Computed values

The (110) surface of Fe2CoPtB2 (Fmm2) (7.4 Å film) was studied in PET-OMat-S (machine-learned potential), where its surface energy σ equals 1.96 J/m^2.
Ti$_2$Co$_3$Ir$_2$Pt (C2/m, no. 12) was studied in HSE, where its enthalpy of formation equals -0.34 eV/atom.
Within HSE, neutral V$_{W}$ (site 3 of 4) in TaW (P$\bar{1}$, no. 2) (32-atom cell, W-rich) (remark: doubtful: it includes the strain energy of another functional's geometry) is found to have a formation energy E$_f$ of 4.11 eV.
Within r²SCAN, the (010) surface of FrZnI3 (Cmc21) (14.7 Å film) is found to have an EA of 2.52 eV.
Within BEEF-vdW, the (010) surface of MgSc6Cu5 (Cmmm) (6.9 Å film) (remark: doubtful) is found to have a DOS within ~0.2 eV of E$_F$ of 1.089 states/eV per atom.
The (11-20) surface of TiBiSe2 (P-6m2) (3.5 Å film) was studied in GGA-PBEsol, where its DOS within ~0.2 eV of E$_F$ equals 0.532 states/eV per atom and its largest on-site spin moment equals 0.306 μ_B.
The (100) surface plane of PtTe$_5$ (P2/m, no. 10) (15.3 Å film) was studied in r2SCAN+SOC, where its work function equals 4.90 eV.
Within r²SCAN, Nb2Mn3Rh (P63/mmc) is found to have a DOS within ~0.4 eV of E$_F$ of 1.008 states/eV per atom.
Within HSE, Ga$_{Li}$ in ilmenite-type LN (1 in 8) is found to have a lattice parameter a of 5.246 Å, a c lattice constant of 14.66 Å, a mean dopant-site bond length (CN = 6) of 2.402 Å and a relative variation of the volume per atom of 4.520 %.
Pb$_7$SnS$_6$Se$_2$ (P$\bar{1}$, no. 2) was studied in HSE, where its calculated maximum gap around the Fermi energy equals 0.682 eV and its calculated gap between the highest occupied and lowest unoccupied levels equals 0.682 eV.
Neutral F$_{i}$ in In$_4$GaAl$_2$As$_7$ (R3m, no. 160) (42-atom cell, from the pure elements) was studied in GGA-PBEsol, where its formation energy E$_f$ equals -2.16 eV.
Al$_{As}$ in BaSbAs (P3m1, no. 156) (1 in 9) was studied in PET-OMat-S (machine-learned potential) (remark: doubtful: the cells may differ in a second way, such as a distortion that only some of them made, so their differences needn't come from the stated change), where its substitutional energy equals 0.14 eV.